DFT results

DFT-r2SCAN gives the (10-10) facet of CsICl$_2$ (cesium dichloroiodide) in R-3m, No. 166 (5.4 Å film) a surface energy σ of 0.12 J/m^2.
MACE-MPA-0 (machine-learned potential) gives the (11-20) surface of Cd2SeTe in P3m1 (11.0 Å film) a surface energy σ of 0.16 J/m^2.
DFT-PBEsol gives the (100) facet of AuCuSn$_8$ in C222, No. 21 (9.7 Å film) a surface energy σ of 0.67 J/m^2.
MACE-MPA-0+D3(BJ) (machine-learned potential) predicts that the (10-10) facet of hexagonal sodium antimonide (9.2 Å film) has a surface energy σ of 0.81 J/m^2.
SevenNet-0 (machine-learned potential) predicts that the (11-20) facet of MgZnO$_2$ in R3m, No. 160 (6.5 Å film) has a surface energy σ of 1.12 J/m^2.
PET-OMAD-S (machine-learned potential) gives the (11-20) facet of Au$_3$AgIn in P3m1, No. 156 (6.9 Å film) a surface energy σ of 0.88 J/m^2.
r2SCAN+SOC predicts that the (11-20) facet of KYF$_4$ (potassium yttrium tetrafluoride) in R-3m, No. 166 (8.1 Å film) has a surface energy σ of 0.47 J/m^2.
PET-OMat-S (machine-learned potential) gives the (101) facet of LaMn$_2$Si$_2$ in I4/mmm, No. 139 (11.1 Å film) a surface energy σ of 1.61 J/m^2.
revPBE predicts that the (110) surface of alpha-CsCl in Pm-3m (11.5 Å film) (remark: doubtful: it includes the strain energy of another functional's geometry) has a surface energy σ of 0.05 J/m^2.
DFT-PBE predicts that the (010) facet of HfZrTi$_2$O$_8$ in Imm2, No. 44 (10.1 Å film) has a surface energy σ of 0.76 J/m^2.
PET-OMAD-S (machine-learned potential) gives the (11-20) surface of LiCuPb in P63/mmc (4.7 Å film) a surface energy σ of 0.64 J/m^2.
PET-OMat-S (machine-learned potential) gives the (11-20) facet of ZnFeTe$_2$ in P-3m1, No. 164 (8.3 Å film) a surface energy σ of 0.31 J/m^2.
DFT-PBEsol gives the (010) facet of HfZr$_3$O$_8$ in Immm, No. 71 (3.5 Å film) (remark: doubtful: it includes the strain energy of another functional's geometry) a surface energy σ of 2.01 J/m^2.
MACE-MPA-0 (machine-learned potential) predicts that the (001) facet of anatase iridium oxide in I4$_1$/amd, No. 141 (9.6 Å film) has a surface energy σ of 1.36 J/m^2.
DFT-PBEsol predicts that the (100) surface of NbPSe in Immm (5.1 Å film) has a surface energy σ of 1.43 J/m^2.
DFT-PBE gives the (001) facet of ferrite (iron) (18.4 Å film) a surface energy σ of 2.58 J/m^2. Experimentally, Fe (bcc, Im-3m) has a mean surface energy of 2.1 J/m².
EAM (force field) gives the (010) facet of ZrTa in Cmmm, No. 65 (7.2 Å film) a surface energy σ of 1.60 J/m^2.
DFT-PBE predicts that the (010) facet of In$_2$SbBi in P2$_1$/m, No. 11 (7.2 Å film) (remark: doubtful: it includes the strain energy of another functional's geometry) has a surface energy σ of 0.33 J/m^2.
WC gives the (100) facet of Au$_5$Ag in C2/m, No. 12 (14.3 Å film) (remark: doubtful: it includes the strain energy of another functional's geometry) a surface energy σ of 0.97 J/m^2.
PET-OMAD-S (machine-learned potential) predicts that the (010) facet of InGa$_4$P$_3$As$_2$ in Cm, No. 8 (4.0 Å film) has a surface energy σ of 0.61 J/m^2.
DFT-PBEsol gives the (100) facet of CoAsP in P2$_1$, No. 4 (5.2 Å film) (remark: doubtful: it includes the strain energy of another functional's geometry) a surface energy σ of 1.13 J/m^2.
PET-MAD-S 1.6 (machine-learned potential) predicts that the (110) facet of TiVSi$_4$ in F222, No. 22 (6.1 Å film) has a surface energy σ of 2.67 J/m^2.
EAM (force field) predicts that the (101) surface of L10 NiFe in P4/mmm (6.2 Å film) has a surface energy σ of 1.54 J/m^2.
Buckingham (force field) predicts that the (100) facet of rutile titanium dioxide (4.6 Å film) has a surface energy σ of 2.07 J/m^2. Measurements on TiO2 (rutile, P42/mnm) find a mean surface energy of 2.2 J/m² (anhydrous surface).
DFT (LDA) predicts that the (11-20) facet of GaAlN$_2$ in P3m1, No. 156 (4.8 Å film) (remark: doubtful: it includes the strain energy of another functional's geometry) has a surface energy σ of 2.34 J/m^2.
DFT-PBE predicts that the (10-10) surface of Li5Al4 in P-3m1 (7.7 Å film) (remark: doubtful: it includes the strain energy of another functional's geometry) has a surface energy σ of 0.99 J/m^2.
AM05 predicts that the (010) facet of AgInBi in Imm2, No. 44 (10.6 Å film) (remark: doubtful: it includes the strain energy of another functional's geometry) has a surface energy σ of 0.56 J/m^2.
CHGNet 0.3.0 (machine-learned potential) gives the (010) facet of Ge$_2$SeTe in Cm, No. 8 (10.1 Å film) a surface energy σ of 0.15 J/m^2.
PET-MAD-S 1.6 (machine-learned potential) gives the (010) facet of TaW in Cmmm, No. 65 (9.1 Å film) a surface energy σ of 2.92 J/m^2.
DFT-PBE gives CuMgO3(0001) in R-3 (18.2 Å film) a surface energy σ of 0.70 J/m^2.
PET-MAD-S 1.6 (machine-learned potential) gives the (0001) surface of rhombohedral Sb in R-3m (11.1 Å film) a surface energy σ of 0.19 J/m^2.
DFT-PBEsol gives the (100) facet of NbTa in Cmmm, No. 65 (6.5 Å film) a surface energy σ of 2.93 J/m^2.